Computed values

compound, space group, case, method, remark, result
Ti2CuAl, "Pmmm, orthorhombic", -, r²SCAN, -, mean density of states in a window of roughly ±0.2 eV centred on EF 0.874 states/eV per atom; average band velocity magnitude at EF 3.295 10⁵ m/s
B33 ZrPt, -, -, PW91, -, mean density of states in a window of roughly ±0.2 eV centred on EF 0.436 states/eV per atom
MnCo, "P-6m2, hexagonal", "(11-20)-oriented surface, 6.1 Å film", PET-OMat-S (machine-learned potential), -, surface energy per unit area 2.76 J/m2
Zn2ScInAl2O8, C2/m, -, r²SCAN, -, effective mass of electrons 0.33 m_e
ordered Si0.125Ge0.875, "P3m1, trigonal", "neutral germanium-on-silicon antisite, 72-atom cell, Si-rich", PBEsol, -, E_form -0.06 eV
Ti2ZnSi, "Pmmm, orthorhombic", "(110)-oriented surface, 9.0 Å film", optB88-vdW, doubtful: it includes the strain energy of another functional's geometry, surface energy per unit area 1.71 J/m2
Ta2NbC3, "Immm, orthorhombic", -, PW91, doubtful: it includes the strain energy of another functional's geometry, formation energy -0.66 eV per atom
Fe6Ga2C, "P4/mmm, tetragonal", -, PBEsol, -, mean density of states in a window of roughly ±0.4 eV centred on EF 0.829 states/eV per atom; spin polarisation in the vicinity of the Fermi level -47.35 %; largest atomic spin magnetic moment 2.219 Bohr magnetons